First-principles data

According to HSE06, lithium tungstate (Fd-3m, #227) has a calculated lowest direct band-gap energy E_dir of 6.258 eV.